Simulation summary

According to DFT-r2SCAN, ordered Mg<sub>0.5</sub>Zn<sub>0.5</sub>S [R3m] (-4.5% biaxial strain in the (0001) plane) has a volume of 19.8 Å³ per atom.

According to HSE06+D3(BJ), SnHfS<sub>2</sub>Se<sub>2</sub> [Cm] (-1.5% uniaxial strain along [001]) has a volume of 23.0 Å³ per atom.